Ge(110) surface with each topmost Ge atom bonded to one H atom, etch step (*Ge)(*GeH)2GeBr + HF(g) → (*Ge)(*GeH)GeBrF + *GeH2 (HF breaking the Ge-Ge chain bond), cell area 1.36 nm² | r²SCAN+rVV10 | Ge-F distance at the transition state (a bond that the reaction forms) 2.03 Å | Ge-H distance at the transition state (a bond that the reaction forms) 1.68 Å | scissile F–H bond length in the transition structure 1.36 Å | TS bond distance of the Ge–Ge bond cleaved in the reaction 2.98 Å | ν_imag(TS) (lower bound) 696 cm-1